Simulation summary

## trigonal Cs₂PdC₂ (P-3m1, No. 164), C-site Ga, site fraction 1/12
r2SCAN+D3(BJ) results
cell spin magnetic moment: 1 μB
largest local spin magnetic moment μ_spin: 0.270 μB

## WMo3S8 (Pmm2), neutral Mo vacancy (site 1 of 3), 24-atom cell
LDA results
remark: doubtful: the moment doesn't fit the electron count, so bands are partly filled on this k-mesh
cell spin magnetic moment: 1.699 μB
largest local spin magnetic moment μ_spin: 0.238 μB

## MgMnO₃ ilmenite, Mg-site Sn, site fraction 1/8
r2SCAN results
cell spin magnetic moment: 2.001 μB
largest local spin magnetic moment μ_spin: 3.395 μB

## Suzuki phase Na₆MnCl₈, neutral Na vacancy, calculated in a cell of 30 atoms
PBEsol results
cell spin magnetic moment: 9 μB
largest local spin magnetic moment μ_spin: 3.861 μB

## monoclinic ZnS (Cm, No. 8), neutral Zn vacancy (site 1 of 5), calculated in a cell of 30 atoms
PBE results
remark: doubtful
cell spin magnetic moment: 0.140 μB
largest local spin magnetic moment μ_spin: 0.029 μB

## GaAl3O6 (R3), neutral Ga vacancy, 40-atom cell
revPBE results
cell spin magnetic moment: 3 μB
largest local spin magnetic moment μ_spin: 0.302 μB

## orthorhombic NbW₂ReS₈ (Pmm2, No. 25), neutral Re-on-S antisite defect (site 3 of 4), calculated in a cell of 24 atoms
LDA results
remark: doubtful: the moment doesn't fit the electron count, so bands are partly filled on this k-mesh
cell spin magnetic moment: 0.764 μB
largest local spin magnetic moment μ_spin: 0.531 μB

## beta-Si₃N₄, Si-site Bi, site fraction 1/12
PBE+D3(BJ) results
remark: doubtful
cell spin magnetic moment: 0.500 μB
largest local spin magnetic moment μ_spin: 0.124 μB

## O3-type NaCrS₂, S-site I, site fraction 1/14
PBE+U results
cell spin magnetic moment: 22 μB
largest local spin magnetic moment μ_spin: 3.443 μB

## Ge2SnSiO8 (Immm), neutral Ge vacancy, 36-atom cell
r2SCAN results
cell spin magnetic moment: 3.996 μB
largest local spin magnetic moment μ_spin: 0.486 μB

## orthorhombic Ge₂N₂O (Cmc2₁, No. 36), neutral Ge vacancy, calculated in a cell of 30 atoms
PBE results
cell spin magnetic moment: 4 μB
largest local spin magnetic moment μ_spin: 0.436 μB

## monoclinic ScInSi₂O₇ (C2, No. 5), Si-site Ga, site fraction 1/6
PBE results
cell spin magnetic moment: 1 μB
largest local spin magnetic moment μ_spin: 0.361 μB

## trigonal Ge₅Si (P3m1, No. 156), Si-site P (site 2 of 2), site fraction 1/6
PBEsol results
remark: doubtful
cell spin magnetic moment: 0.359 μB
largest local spin magnetic moment μ_spin: 0.026 μB

## monoclinic ordered Si₀.₇₅Ge₀.₂₅O₂ (C2, No. 5), neutral Li at an interstitial site, calculated in a cell of 24 atoms
PBE+D3(BJ) results
cell spin magnetic moment: 1 μB
largest local spin magnetic moment μ_spin: 0.674 μB

## rock salt PbS, neutral S vacancy, calculated in a cell of 32 atoms
r2SCAN results
cell spin magnetic moment: 0.000 μB
largest local spin magnetic moment μ_spin: 0.000 μB

## tetragonal CaO (I4/mmm, No. 139), Ca-site Na, (001)-oriented, in-plane biaxial strain of +3%, 1 of 16 sites doped
r2SCAN results
remark: doubtful: the moment doesn't fit the electron count, so bands are partly filled on this k-mesh
cell spin magnetic moment: 0.542 μB
largest local spin magnetic moment μ_spin: 0.099 μB

## monoclinic In₅AlN₆ (Cm, No. 8), In-site Hg (site 4 of 5), site fraction 1/15
PW91 results
remark: doubtful
cell spin magnetic moment: 0.000 μB
largest local spin magnetic moment μ_spin: 0.000 μB

## rhombohedral ordered PbTe₀.₅S₀.₅ (R-3m, No. 166), S-site C, -1.5% biaxial strain in the (0001) plane (cubic {111}), 1 in 7 substituted
PBEsol results
remark: doubtful
cell spin magnetic moment: 0.492 μB
largest local spin magnetic moment μ_spin: 0.115 μB

## cubic Mg₂Si, neutral Si self-interstitial, calculated in a cell of 24 atoms
HSE06 results
remark: doubtful
cell spin magnetic moment: 0.244 μB
largest local spin magnetic moment μ_spin: 0.005 μB

## hexagonal KSn₂AsBr₂ (P-6m2, No. 187), neutral Br vacancy, calculated in a cell of 24 atoms
r2SCAN results
remark: doubtful: the moment doesn't fit the electron count, so bands are partly filled on this k-mesh
cell spin magnetic moment: 0.555 μB
largest local spin magnetic moment μ_spin: 0.061 μB

## orthorhombic Rb₂MnS₂ (Ibam, No. 72), Mn-site Au, site fraction 1/6
PW91 results
remark: not the ground state
cell spin magnetic moment: 24 μB
largest local spin magnetic moment μ_spin: 4.281 μB

## chalcopyrite AgGaTe₂, Ga-site Sn, site fraction 1/8
PBEsol results
remark: doubtful
cell spin magnetic moment: 0.497 μB
largest local spin magnetic moment μ_spin: 0.065 μB

## cubic LiCaIrH₆ (F-43m, No. 216), Li-site Cd, site fraction 1/4
PBE results
remark: doubtful
cell spin magnetic moment: 0.298 μB
largest local spin magnetic moment μ_spin: 0.075 μB

## tetragonal Pb₃ZrTi₂O₉ (P4mm, No. 99), Pb-site Ga (site 1 of 3), site fraction 1/6
PBEsol results
remark: doubtful
cell spin magnetic moment: 0.377 μB
largest local spin magnetic moment μ_spin: 0.147 μB